Computed values

At the rVV10 level, C₂H₅Cl (P2₁/c, No. 14) (pressurized to 1 GPa) shows a lowest ω_opt(Γ) (< 0 if imaginary) of 37.76 cm^-1.